Simulation summary

## orthorhombic YF3(010) on body-centered cubic W(110)
r2SCAN+rVV10 results
remark: this method missed its lab check
film's static dielectric constant along the surface normal: 8.96

## interface between PtGa2 and CdS(10-10)
r2SCAN with HSE06 band edges results
remark: this method failed a lab check: a barrier's change between two contacts on one III–V crystal; this method failed a lab check: a barrier's change between two nitrides or other such compounds on Si or Ge
electron Schottky barrier: 0.39 eV
hole Schottky barrier: 1.77 eV

## a-Al2O3 covered by crystalline TaTiN2, with 2 interfacial O atoms per nm²
r2SCAN with HSE06 band edges results
remark: a learned potential made the glass; doubtful
hole Schottky barrier: 4.368 eV

## La(001) on top of Y-terminated YB2(11−21)
r2SCAN+rVV10 results
work of separation (WoS): 1.83 J/m2
work of adhesion (limited to the metal's work of cohesion): 1.68 J/m2
wetting angle: 0 degrees
interface spacing: 2.09 Å

## interface between MgGa2 and In2AsP(110)
r2SCAN with HSE06 band edges results
remark: this method failed its lab check
electron Schottky barrier: 0.04 eV
hole Schottky barrier: 0.71 eV

## YSb on ZnTe(110)
r2SCAN results
interface energy E_int: -0.60 J/m2

## hexagonal Mg(0001) on rhombohedral B13C2(0001)
r2SCAN+rVV10 results
work of interfacial separation: 2.69 J/m2
shortest distance across the interface: 2.23 Å
V_CPD: -1.30 eV

## Fm-3m HgF2(110) on C2/m Al2O3(100)
r2SCAN+rVV10 with HSE06 band edges results
band offset VBM(HgF2) − VBM(Al2O3): -0.92 eV
band offset CBM(HgF2) − CBM(Al2O3): -5.07 eV

## Ni in place of Ti at the interface of C54-TiSi2(311) on Si(111), 1.3×10¹⁴ per cm²
r2SCAN results
remark: another sort of site lies lower; the contact is strongly strained; an idealized interface; this method failed its lab check
E(interstitial in Si interior) − E(main interface site): 1.52 eV
energy of the substitutional solute in the first atomic layer on the Si side, relative to the primary interface site: -0.69 eV
site preference energy relative to the main interface site, Ti-substitutional, first atomic layer of C54-TiSi2: 0.00 eV
energy difference between X_Ti in bulk TiSi2 (C54) and the impurity at the main interface site (bulk minus interface): 1.56 eV
energy of the impurity on an interstitial site within the C54-phase TiSi2 interior, measured from the main interface site: 0.42 eV

## Si–a-AlO0.33N0.78 interface
dielectric-dependent PBE0 results
remark: a learned potential made the glass; this method failed its lab check
theoretical insulator bandgap Eg: 4.364 eV

## F-43m TbNiSb(110) on Pmn21 AgCd2GaS4(100)
r2SCAN+rVV10 results
work of interfacial separation: 1.49 J/m2
shortest distance across the interface: 2.25 Å
interface dipole potential: -1.06 eV

## Cu(001) on top of VSi-terminated V3Si(001)
r2SCAN+rVV10 results
work of separation (WoS): 3.57 J/m2
work of adhesion (limited to the metal's work of cohesion): 3.57 J/m2
wetting angle: 40 degrees
interface spacing: 1.97 Å

## Pm-3m HfRu(110) on F-43m CdTe(110)
r2SCAN+rVV10 results
remark: this method failed a lab check: work of separation
work of interfacial separation: 1.83 J/m2

## P63/mmc Zr(0001) on Fm-3m K2O(111)
r2SCAN+rVV10 with HSE06 band edges results
remark: this method failed a lab check: a barrier's change between two metals on one substrate
electron Schottky barrier: 2.55 eV
hole Schottky barrier: 0.67 eV

## junction between Ga0.125In0.875As and MgTe0.0625Se0.9375, coherently strained to (110)-oriented GaSb
HSE06 + spin-orbit coupling results
band offset VBM(In0.875Ga0.125As) − VBM(MgSe0.9375Te0.0625): 1.466 eV
theoretical Eg(In0.875Ga0.125As): 0.177 eV
theoretical Eg(MgSe0.9375Te0.0625): 2.935 eV

## junction between Mg0.5Hg0.5Te and Mg0.875Hg0.125Te, coherently strained to (001)-oriented CdTe
HSE06 + spin-orbit coupling results
band offset CBM(Hg0.125Mg0.875Te) − CBM(Hg0.5Mg0.5Te): 0.884 eV
band offset VBM(Hg0.5Mg0.5Te) − VBM(Hg0.125Mg0.875Te): 0.408 eV
theoretical Eg(Hg0.5Mg0.5Te): 1.164 eV
theoretical Eg(Hg0.125Mg0.875Te): 2.456 eV